First-principles data

Si(001)-(2×1):Br surface, apart from the reacting sites, reaction BH3(g) → BH2* + H* (dissociative adsorption) at the two atoms of one dimer (bare Si and bare Si), 2.36 nm² simulation cell; HSE06-D3(BJ)//r2SCAN+rVV10 with a ωB97M-V cluster correction (remark: not checked against measurements); E_rxn (product vs. separated reactants) -2.22 eV
bare tetragonal W2N(001), of the β-Mo2N type, reaction MoO2Cl2 → MoO2Cl* + Cl*, 1.46 nm² periodic slab model; optB88-vdW//r2SCAN+rVV10 (remark: not checked against measurements; its electronic state is in doubt; the product is barely a minimum; the slab has a lower form); ΔE_rxn (separated reactants → adsorbed products) -5.62 eV